When the reaction OH* + BuSH → SBu* + H2O (BuSH = butanethiol) on GaN(0001) with every outermost Ga atom capped, 75% by OH and 25% by H2O (1.05 nm² periodic slab model) is calculated with r²SCAN+rVV10 (remark: other bonds change too; the polar slab has an unscreened field; the slab has a lower form), the length of the new Ga-S bond in the product is 2.27 Å.